Compound, Case, Theory, Remark, Initial-state oxygen 1s core-electron binding energy minus its mean value in the film without defects [eV], Initial-state ΔBE(O 1s) vs. the same atom without the defect [eV]
low-density a-InGaZnO4 model with ρ = 4.75 g·cm⁻³, "O atom (neighbours Ga at 1.81 Å (which has 4 O), Zn at 2.03 Å (4 O), In at 2.12 Å (4 O); 3.02 Å from the defect) at an O vacancy holding one H (charge +1; as H on metal; the missing O was bonded to 1 In and 2 Ga; nearest metals In at 2.0 Å, Ga at 2.7 Å, Ga at 2.9 Å, Zn at 3.2 Å and Zn at 3.3 Å)", r²SCAN, "not checked against measurements; a learned potential made the glass; includes a lasting rearrangement of the glass; without the cell's charged background, about 0.2 eV higher per unit of positive charge; with the core hole its sign may differ", -0.23, -0.22